Simulation summary

At the r²SCAN on HSE06 geometries level, Y on Hf's site next to Y on Hf's site in monoclinic HfO2 (P21/c) (charge -1, spin 1/2, about C1 symmetry, nucleus: O with 2 Hf at 1.99 to 2.12 Å and 1 Y at 2.17 Å, 2.9 Å from the atom with the most spin) (remark: a lower, rearranged state exists; in a test radical the isotropic part was over 25% off the all-electron value) shows a ¹⁷O isotropic hyperfine coupling constant of -8.59 MHz and a ¹⁷O dipolar hyperfine coupling T (A∥ = a_iso + 2T) of -7.18 MHz.